MnFe2Co3 [P4/mmm, no. 123] (double counting: fixed, kelvin: 600) was studied in r2SCAN+DMFT at 600 K with a fixed double counting, paramagnetic, where its paramagnet's gap by DMFT equals 0.0 eV, its paramagnet's largest lasting local moment along one axis by DMFT equals 3.26 μB and its largest instantaneous local moment along one axis by DMFT equals 3.49 μB.